Computed values

## pristine (110) face of NiAl, ordered monolayer of the alkyne C6H10 (R-C≡CH → RCC* + ½ H2, R = butyl), 2-molecule cell, 3.46 molecules/nm²
rev-vdW-DF2 results
remark: not checked against measurements
reaction energy per molecule relative to the uncoated surface and gas-phase molecules (negative = favorable): -1.45 eV
monolayer formation energy per unit area from the uncoated surface and the gas (negative if favourable): -5.0 eV/nm²
bare-substrate work function: 4.91 eV

## slab of Ge(100)-(2×1) with one OH and one H bonded to every dimer, OH lining one side of the row and H the other, etch step (*Ge)2(*GeH)Ge(OH) + HF(g) + HF(g) → (*Ge)2(*GeH)GeF + HF(g) + H2O(g) (HF replacing OH, with a second HF as the proton's relay), Ge site (starting bonds O 1.80, Ge 2.44, Ge 2.45, Ge 2.52 Å) whose 1.80 Å bond is broken, cell area 1.28 nm²
r2SCAN+rVV10 results
outward dipole moment of the cell at the TS relative to the unreacted surface: -0.18 e Å
partial atomic charge (Hirshfeld) of the reacting Ge in the transition structure: 0.23 e
partial atomic charge (Hirshfeld) of the reacting O in the transition structure: -0.23 e
change in perpendicular dipole moment per cell from the starting surface to the end of the step (positive towards the vacuum, any evolved gas removed): -0.18 e Å

## La2Hf2O7 glass, reaction Hf-O + NH3 → Hf-NH2 + H-O of one molecule with one Hf-O bond, at one typical 2.02 Å bond of the attacked HfO6 unit, leaving O shared by 2 Hf and 1 La, its other bonds at 104° and 138° to this one
r2SCAN+rVV10 results
remark: a learned potential made the glass; other bonds change too
zero-point correction ΔE_ZPE for the intact molecule adjacent to the bond before reaction (vs. isolated molecule and pristine glass): 0.16 eV

## unterminated amorphous InGaZnO4, reaction ZnEt2 → ZnEt* + Et* (dissociative adsorption), simulation box cross-sectional area: 1.16 nm2
RPBE//r2SCAN+rVV10 results
remark: not checked against measurements; one patch of a glass that a learned potential made
E(pre-reaction complex) − E(surface) − E(gas-phase reactant): -0.12 eV
ΔE from reactants at infinite separation to product: -0.42 eV
reaction energy from the separated reactants to the product, at the best site found: -0.94 eV

## In2O3 in the amorphous phase, In atom (bonded to 5 O at 2.06 to 2.23 Å), pristine, quenched model 5
r2SCAN with semicore states results
remark: such values missed their lab check, which had only other elements; a learned potential made the glass
nuclear quadrupole interaction constant C_Q(¹¹⁵In): -277 MHz

## amorphous In-Zn mixed oxide with a molar In-to-Zn ratio of 2:1, O atom (bonded to 3 In and 2 Zn; 3.61 Å from the defect) at interstitial H (charge -1; as H on metal; nearest metals In at 1.8 Å, Zn at 2.2 Å, Zn at 2.5 Å, In at 2.7 Å and In at 3.0 Å)
r2SCAN meta-GGA results
remark: not checked against measurements; a learned potential made the glass; usually not the lowest form at this charge; includes a lasting rearrangement of the glass; without the cell's charged background, about 0.2 eV higher per unit of positive charge; with the core hole its sign may differ
initial-state oxygen 1s core-electron binding energy minus its mean value in the film without defects: -0.03 eV
O 1s binding energy shift in the initial-state approximation, relative to the same atom without the defect: 0.25 eV

## surface reaction CH3CH2OH_ads → CH3CHOH_ads + H_ads on Ru(0001) with 2.9 × 10¹⁴ cm⁻² of preadsorbed CH2CHCH2, slab area 1.02 × 10⁻¹⁴ cm² per cell
harmonic transition-state theory on rev-vdW-DF2 results
remark: this method missed its lab check on clean surfaces' barriers; any barrier to entering the layer is left out
base-10 logarithm of the reaction probability per incident gas molecule at 300 °C, if not blocked by the layer: -5.6

## gaseous Te(OH), name: hydroxotellurium
binary-encounter-Bethe (BEB) theory on G0W0 levels//ωB97X-D3(BJ) results
remark: not checked against measurements
total electron ionization cross section at 10 eV: 0.483 Å²
total electron ionization cross section at 12 eV: 1.23 Å²
total electron ionization cross section at 15 eV: 2.36 Å²
total electron ionization cross section at 20 eV: 3.97 Å²
total electron ionization cross section at 30 eV: 5.99 Å²
total electron ionization cross section at 50 eV: 7.29 Å²

## α-AlF3(01-12) with an added AlF3 monomer, reaction Al(acnac)* + 2 F* → AlF2(acnac)(g) (acnac = 4-iminopent-2-en-2-olate) at the added Al atom (originally bonded to 5 F), periodic surface cell, 1.92 nm² in area
r2SCAN+rVV10 results
remark: not checked against measurements; a state may be metastable
E_des(etch product): 2.93 eV

## clean α-Al2O3(0001), N atom (bonded to H and 2 C, and to Al of the surface) of intact adsorbed HNEt2, surface coverage 0.73 nm⁻²
r2SCAN on r2SCAN+rVV10 geometries results
N Bader charge (ground state): -1.27 e
N Bader charge (core-hole state, incl. hole charge): -1.24 e
extra electrons in the adsorbate's Bader volumes with the core hole relative to the ground state (overestimate of charge transfer): 0.11

## wurtzite GaN (P63mc), B on Ga's site next to interstitial Li, charge +1, atom: N with 1 B at 1.68 Å, 3 Ga at 2.01 to 2.05 Å and 1 Li at 2.29 Å, 1.7 Å from the defect
PBEsol ΔSCF on r2SCAN geometries results
remark: such values missed their lab check
N 1s binding energy shift with respect to the pristine bulk: 0.68 eV

## hexagonal La2O3 (P-3m1), Sn at the La position (Sn_La), total magnetization (μB): 0 for q = -1, 1 for q = -2, metastable minimum for q = -1
DD-r2SCAN results
remark: one charge is never the lowest (negative U); one vibration describes it poorly; the host also self-traps holes; such values missed their lab check
emission linewidth at 0 K for hole capture by the -2 charge state: 0.39 eV

## additional S atom in a-TiSi, one amorphous cell, energetically most favourable site, Ti 2.36 Å, Ti 2.39 Å, Ti 2.41 Å, Ti 2.43 Å, Ti 2.50 Å nearby
r2SCAN meta-GGA results
remark: a most stable site has a host atom moved to another place, and a lower one may have been missed; a learned potential made the glass
ω_min of the three S vibrational modes in the frozen-host approximation: 241 1/cm
S local vibrational mode (LVM) frequency (middle of three, fixed host): 310 1/cm
S vibrational frequency (frozen host, highest of three modes): 365 1/cm

## TiC (Fm-3m), La on Ti's site
r2SCAN meta-GGA results
Bader charge on La: 1.43 e
local magnetic moment on La: 0 μ_B
relaxation volume: 18.0 Å^3
minimum La-C distance: 2.34 Å

## bilayer of α-In2Se3-type In2S3, upper layer fourfold side up and lower layer fourfold side down, sliding from AbBcA BaCcB to AbBcA CbAaC stacking, out-of-plane pressure of 1 GPa, stacking labeled bottom to top, anions in uppercase
DFT-LDA results
remark: the same calculation in r2SCAN+rVV10 missed its lab check; a layer's own planes slip at some shifts, so it may keep its form only by symmetry
FK-model width of a shear domain boundary: 2.63 nm

## C (Fd-3m), Al on C's site next to Al on C's site, in its lowest form at each charge
HSE06 hybrid DFT results
remark: the pair may not be bound
thermodynamic transition level ε(0/-1) relative to the valence band maximum at a hydrostatic volumetric strain of -1.5%: 4.107 eV
thermodynamic transition level ε(0/-1) relative to the valence band maximum at a hydrostatic volumetric strain of +1.5%: 3.966 eV
Ev-referenced 0/-1 charge-state transition energy at -2% biaxial strain in the (001) plane, most favourable orientation: 3.844 eV
Ev-referenced 0/-1 charge-state transition energy at +2% biaxial strain in the (001) plane, most favourable orientation: 3.495 eV
(0/-1) charge transition level above the VBM at -1% strain under uniaxial stress along [110], most favorable defect orientation: 4.012 eV
(0/-1) charge transition level above the VBM at +1% strain under uniaxial stress along [110], most favorable defect orientation: 4.024 eV

## the reaction SiH3OCH(CH3)2* → SiH2OCH(CH3)2* + H* on Si/Ti-terminated C54-TiSi2(131) (axes a < b < c)
RPBE//rev-vdW-DF2 results
remark: not checked against measurements
reaction energy with each species adsorbed separately: -0.55 eV

## Pca2₁ Hf0.5Zr0.5O2, film orientation (011), +1% biaxial strain, single quasi-random Hf16Zr16O64 supercell, lowest unconstrained path located for switching 32 formula units
HSE06 on r2SCAN+rVV10 geometries results
remark: not checked against measurements; the saddle is unconfirmed
transition-state energy for polarization switching, relative to the initial polar state: 30.9 meV per formula unit

## the aqueous oxidation of the Si-H bond of SiH(GeH3)(OH)-H (a cluster model of SiGe) by HO2⁻, 3 further explicit waters, etchant at 1 mol/L, multistep oxidation
ωB97M-V/SMD//B3LYP-D4 results
remark: this method missed its lab check; probably too high, as this functional overestimates saddles with a long O-O bond
electronic part (gas phase) of the Gibbs activation barrier at 25 °C: 34.6 kJ mol⁻¹
continuum solvation component of the Gibbs free energy barrier at 25 °C: 26.2 kJ mol⁻¹
ΔZPE‡ at 25 °C: -3.6 kJ mol⁻¹
ΔH_therm contribution to ΔG‡(25 °C): -3.0 kJ mol⁻¹
contribution of the entropy of activation to ΔG‡ at 25 °C (−TΔS‡): 9.2 kJ mol⁻¹

## 2×1-reconstructed Si0.5Ge0.5(100) with one H on each dimer atom, modified by H-to-Cl replacement at 6.5 per nm², recoil ejection of GeCl from the surface, 7.012 eV recoil along the outward surface normal applied to GeCl as a unit, 2 Ge-Ge and 1 Ge-Si surface bonds, Ge 2.05 Å beneath the topmost atom, 1.22 nm² supercell, T = 0 K, single MD trajectory
r2SCAN molecular dynamics results
potential energy change at 171.88 fs: 5.40 eV
potential energy change at 215.6 fs: 5.47 eV

## ordered Ga0.25Al0.75P (P-43m), W interstitial defect (W_i), chemically ordered alloy
r2SCAN with HSE06 band edges results
remark: a lower state may be missing
ZPL for capture of a valence-band hole (initial charge state 0): 1.27 eV
dFC (hole capture, initial charge state 0): 0.17 eV
mean phonon energy Eph for capture of a hole by the 0 charge state: 41 meV
lower bound on the Huang–Rhys factor S for hole capture in charge state 0: 4.1
classical NMP hole-capture barrier (initial charge state 0): 1.81 eV
emission linewidth at room temperature for hole capture by the 0 charge state: 0.24 eV

## hydroxylated m-HfO2(-111) surface (OH coverage: 2.3 nm⁻² terminal, 2.3 nm⁻² bridging), band of the bend of OH bonded to two Hf (the higher in wavenumber of 2 such; one mode per cell) at the reacting site before the step O-H* + AlEt3 → O-AlEt2* + C2H6, computational cell 1.3 nm² in area
GGA-PBEsol results
remark: such values missed their lab check in r2SCAN+rVV10
harmonic frequency: 1146 1/cm

## a-In–Ga–Zn–O with cation ratio In:Ga:Zn = 2:1:1, O atom (bonded to 2 In and 2 Ga; 3.08 Å from the defect) at an O vacancy (charge 0; the missing O was bonded to 1 In, 2 Ga and 1 Zn; nearest metals Ga at 1.6 Å, Ga at 1.6 Å, In at 2.2 Å, Zn at 2.4 Å and In at 3.7 Å)
r2SCAN meta-GGA results
remark: not checked against measurements; a learned potential made the glass; with the core hole its sign may differ
initial-state oxygen 1s core-electron binding energy minus its mean value in the film without defects: 0.38 eV
O 1s binding energy shift in the initial-state approximation, relative to the same atom without the defect: -0.04 eV

## amorphous Ga-Zn mixed oxide with a molar Ga-to-Zn ratio of 5:1, O atom (bonded to 3 Ga; 3.19 Å from the defect) at an O vacancy holding one H (charge -1; as H on metal; the missing O was bonded to 3 Ga; nearest metals Ga at 1.6 Å, Ga at 1.7 Å, Ga at 2.2 Å, Ga at 3.2 Å and Ga at 3.3 Å)
r2SCAN meta-GGA results
remark: such values missed their lab check; a learned potential made the glass; metals trap two of the electrons
oxygen-17 quadrupolar coupling C_Q: 5.58 MHz
quadrupole asymmetry parameter η: 0.13

## a regular Si-Si bond with added 2 H near the interface of SiO2 on relaxed Si0.5Ge0.5(001), 0.7 Å into the Si0.5Ge0.5 from interface 2
r2SCAN meta-GGA results
remark: one site in one model; one charge is only metastable; the passivant doesn't stay bonded at the defect; the same calculation in HSE06 missed its lab check
Et − Ev (+2/+1), Si0.5Ge0.5: -0.49 eV
Et − Ev (+2/0), Si0.5Ge0.5: -1.54 eV

## amorphous In-Zn mixed oxide with a molar In-to-Zn ratio of 1:1, Zn atom (bonded to 4 O; 3.96 Å from the defect) at an O vacancy holding one H (charge +1; as H on metal; the missing O was bonded to 1 In and 2 Zn; nearest metals Zn at 1.8 Å, Zn at 1.9 Å, In at 2.4 Å, In at 3.4 Å and Zn at 3.5 Å)
r2SCAN meta-GGA results
remark: such values missed their lab check; a learned potential made the glass
QCC C_Q for Zn-67: -24.7 MHz
quadrupole asymmetry parameter η: 0.85

## F_S in free-standing monolayer 2H-WS2 under 2% biaxial tensile strain
rev-vdW-DF2 results
remark: not checked against measurements
charge-neutral formation energy with respect to F2 gas and α-sulfur: 0.02 eV

## amorphous In-Ga mixed oxide with a molar In-to-Ga ratio of 3:1, Ga atom (bonded to 5 O; to 6 O without the defect; 2.21 Å from the defect) at an O vacancy holding two H (charge +2; as one H on metal and a hydroxyl; the missing O was bonded to 3 In and 1 Ga; nearest metals In at 2.1 Å, Ga at 2.2 Å, In at 2.2 Å, In at 2.5 Å and In at 3.4 Å)
HSE06 on r2SCAN geometries results
remark: such values missed their lab check; a learned potential made the glass
gallium-71 quadrupolar coupling C_Q: -15.5 MHz

## OH-terminated α-cristobalite SiO2(101) bearing 4.9 single Si–OH groups per square nanometer, O atom (in C8H23OSb2Si2; bonded to C and Sb; accepting an H bond from O) of the adsorbed product of the step O-Sb(OEt)2* + Sb(SiMe3)3 → O-Sb(OEt)(Sb(SiMe3)2)* + SiMe3(OEt) (earlier: Sb(OEt)3 binds at O-H and loses OEt as EtOH), surface coverage 0.61 nm⁻²
r2SCAN ΔSCF on r2SCAN+rVV10 geometries results
remark: not checked against measurements; the product may have lower forms; less sure, as electrons probably drifted into a level that the hole pulls down
core-level O 1s binding-energy shift (relative to O bonded to C and Sb in gaseous Sb(OEt)3): 0.14 eV
final-state (screening) part of the O 1s shift (relative to O bonded to C and Sb in gaseous Sb(OEt)3): -0.98 eV

## aqueous oxidation of the Si-C bond in Si(OH)F2-CH2SiH3, a cluster model of SiC or SiCO, by H2SO5, 3 additional explicit water molecules, 1 M preassociated etchant, stepwise oxidation
PBE0-D3(BJ)/SMD//B3LYP-D4 results
remark: this method missed its lab check; the change with temperature is unreliable
log10 of the reaction rate per bond in 1/s from the Eyring equation at 80 °C with the preassociated etchant complex at 1 M: -6.1
log10 of the reaction rate per bond in 1/s from the Eyring equation at 130 °C with the preassociated etchant complex at 1 M: -4.8

## monoclinic ZrO2, F-Nb pair (F_i–Nb_Zr), charge +1, spin 1/2, about C1 symmetry, nucleus: Zr with 7 O at 2.05 to 2.28 Å, 3.03 Å from the atom with the most spin
HSE06 hybrid DFT results
remark: a lower, rearranged state exists; the isotropic part lacks core polarization
⁹¹Zr dipolar hyperfine term T (A∥ = a_iso + 2T): 0.19 MHz

## HfO2 on In3GaZn2O8 (both amorphous), In atom (bonded to 6 O at 2.03 to 2.36 Å; bonded to the added O; 0.9 Å into the amorphous In3GaZn2O8 from the interface) at interstitial O (charge -2; 0.7 Å into the amorphous HfO2 from the interface) in a stack
r2SCAN ΔSCF on HSE06 geometries results
remark: atoms' shifts narrowly missed their lab check; one small model of the interface; includes a wider rearrangement of the stack
In 3d BE shift vs. the same atom without the defect: -0.86 eV